{"compound": "N₂H₄* on Ru(0001) with C5H5 preadsorbed at 1.9 nm⁻²", "system": "simulation cell of 1.59 nm² in the surface plane", "method": "r2SCAN+rVV10//rev-vdW-DF2", "remark": "the same calculation in rev-vdW-DF2 missed its lab check on clean surfaces", "adsorption energy (negative if bound) [eV]": -1.46}
{"compound": "3C-carborundum", "space_group": "F4̄3m", "system": "Nb_Si", "method": "DD-RSH-CAM", "distance from the Nb atom to its nearest neighbour, C (charge +1) [Å]": 2.01, "displacement of the Nb atom from the lattice site (charge +1) [Å]": 0.01}
{"compound": "gas-phase reaction Si(iBu)4 → Si(iBu)3 + iBu", "method": "PBE0-D3(BJ)", "bond dissociation enthalpy at 298 K [kJ/mol]": 348.4, "reaction entropy at 298 K and 1 bar [J/(mol K)]": 232}
{"compound": "Cu (111), bare", "system": "reaction [C8H20NSi]* + HfCl4 → Cl* + [C8H20NSi]HfCl3* at a full inhibitor layer of butyl(dimethylamino)dimethylsilane (bound by SiMe2(nBu)(NMe2) → SiC8H20N* + ½ H2; 1.3 per nm²), lateral cell area: 1.48 nm²", "method": "r2SCAN+rVV10", "reacting Hf-N distance at the transition state [Å]": 2.19, "reacting Hf-Cl distance at the transition state [Å]": 3.45, "reacting Cl-Cu distance at the transition state [Å]": 2.39}